We ran HSE06 hybrid DFT on a (100) slab of monoclinic La3IrPt2 (C2/m) (20.6 Å film) (remark: doubtful: it includes the strain energy of another functional's geometry) and found that its γ_surf is 1.03 J m⁻².

We ran r2SCAN meta-GGA on the (110) surface of RhNi4Al5 (P4/mmm) (6.1 Å film) and found that its γ_surf is 1.80 J m⁻².